Computed values

formula & symmetry & case & method & remark & defect formation energy [eV] & lab value \\
\hline
ordered Ba$_{0.2}$Sr$_{0.8}$O & Immm, orthorhombic & neutral O vacancy defect (site 2 of 3), 30-site supercell, all Δμ = 0 relative to the elemental phases & DFT (PBEsol) & - & 6.45 & - \\
ordered PbS$_{0.25}$Se$_{0.75}$ & Pmmm, orthorhombic & neutral S antisite on the Se site (site 1 of 2), 32-site supercell, all Δμ = 0 relative to the elemental phases & DFT (PBE) & doubtful: it includes the strain energy of another functional's geometry & -0.04 & - \\
dihafnium sulfide & P6$_{3}$/mmc, hexagonal & neutral S vacancy defect, supercell size: 24 atoms, chemical potential limit: S-rich & WC & doubtful: it includes the strain energy of another functional's geometry & 4.78 & - \\
H$_{2}$LiN & C2, monoclinic & neutral N vacancy defect, 32-site supercell, all Δμ = 0 relative to the elemental phases & r2SCAN meta-GGA & - & 3.37 & - \\
MoS$_{2}$Te$_{2}$W & P3m1, trigonal & neutral W vacancy defect, 24-site supercell, all Δμ = 0 relative to the elemental phases & LAK & doubtful: it includes the strain energy of another functional's geometry & 3.12 & - \\
aluminum monophosphide & Imm2, orthorhombic & neutral P vacancy defect, -1% biaxial (110) strain, 32-atom supercell, Al-rich conditions & rSCAN & doubtful: it includes the strain energy of another functional's geometry & 3.17 & - \\
thiospinel Co$_{2}$S$_{4}$Zn & - & neutral interstitial Co, 28-site supercell, all Δμ = 0 relative to the elemental phases & revPBE & doubtful: it includes the strain energy of another functional's geometry & 2.26 & - \\
Co$_{3}$Fe$_{2}$ & I4/mmm, tetragonal & neutral Fe antisite on the Co site (14-fold site), supercell size: 25 atoms, chemical potential limit: Fe-rich & rSCAN & doubtful: it includes the strain energy of another functional's geometry & -0.25 & - \\
InAlAsSb & P3m1 & neutral Sb vacancy, 36-atom cell, from the pure elements & MACE-MPA-0 (machine-learned potential) & - & 2.77 & - \\
FeMn$_{2}$Si & Fm$\bar{3}$m, cubic & neutral Mn antisite on the Si site, 32-site supercell, all Δμ = 0 relative to the elemental phases & DFT (PBEsol) & not the ground state; doubtful & 1.61 & - \\
CuLi$_{2}$S$_{2}$ & Pmm2, orthorhombic & neutral interstitial S, 30-site supercell, all Δμ = 0 relative to the elemental phases & DFT (PBE) & - & 0.56 & - \\
Al$_{2}$GaInO$_{6}$ & R3, rhombohedral & neutral In antisite on the Ga site, 40-site supercell, all Δμ = 0 relative to the elemental phases & LAK & doubtful: it includes the strain energy of another functional's geometry & 0.99 & - \\
Pt$_{2}$Si$_{3}$ & P6$_{3}$/mmc, hexagonal & neutral H interstitial, supercell size: 30 atoms, chemical potential limit: Pt-rich & DFT (PBE) & doubtful: it includes the strain energy of another functional's geometry & 1.12 & - \\
As$_{5}$In$_{6}$P & P1, triclinic & neutral As vacancy defect (site 2 of 5), 24-site supercell, all Δμ = 0 relative to the elemental phases & DFT-LDA & doubtful: it includes the strain energy of another functional's geometry & 2.64 & - \\
GeSi$_{2}$ & P$\bar{3}$m1, trigonal & neutral interstitial Si, -1.2% biaxial strain in the (0001) plane (cubic {111}), 54-atom supercell, Ge-rich conditions & PET-OMAD-S (machine-learned potential) & - & 3.26 & - \\
ordered Ga$_{0.25}$Al$_{0.75}$N & Pmc2$_{1}$, orthorhombic & neutral N vacancy defect (site 1 of 4), 32-site supercell, all Δμ = 0 relative to the elemental phases & PET-OMat-S (machine-learned potential) & - & 4.19 & - \\
face-centered cubic platinum & - & neutral lattice vacancy, 27-site supercell, all Δμ = 0 relative to the elemental phases & r2SCAN meta-GGA & - & 0.55 & Pt (Fm-3m): vacancy formation energy 1.51 eV (monovacancy formation enthalpy) \\
CuInSe$_{4}$Zn$_{2}$ & I$\bar{4}$2m, tetragonal & neutral Cu antisite on the Se site, 32-site supercell, all Δμ = 0 relative to the elemental phases & DFT (PBE) & doubtful: it includes the strain energy of another functional's geometry & 3.58 & - \\
Zr2VN3 & P-3m1 & neutral V vacancy, 24-atom cell, from the pure elements & PET-OMat-S (machine-learned potential) & - & 1.44 & - \\
quaternary Heusler CoMnNiSn & - & neutral Sn antisite on the Co site, 32-site supercell, all Δμ = 0 relative to the elemental phases & revPBE & doubtful: it includes the strain energy of another functional's geometry & 3.12 & - \\
Al$_{2}$GaSb$_{3}$ & P3m1, trigonal & neutral Sb vacancy defect (next to 4 Al), 24-site supercell, all Δμ = 0 relative to the elemental phases & SCAN & doubtful: it includes the strain energy of another functional's geometry & 3.89 & - \\
CdHgS$_{4}$Zn$_{2}$ & P3m1, trigonal & neutral Zn vacancy defect (site 2 of 2), 32-site supercell, all Δμ = 0 relative to the elemental phases & DFT (PBEsol) & - & 3.80 & - \\
MoNbSe$_{8}$W$_{2}$ & Pmm2, orthorhombic & neutral interstitial Nb, 24-site supercell, all Δμ = 0 relative to the elemental phases & r2SCAN+rVV10 & doubtful: the cells may differ in a second way, such as a distortion that only some of them made, so their differences needn't come from the stated change & 0.96 & - \\
Mo$_{2}$S$_{8}$VW & Imm2, orthorhombic & neutral S antisite on the Mo site, 24-site supercell, all Δμ = 0 relative to the elemental phases & r2SCAN+D3(BJ)-ATM & doubtful: it includes the strain energy of another functional's geometry & 6.95 & - \\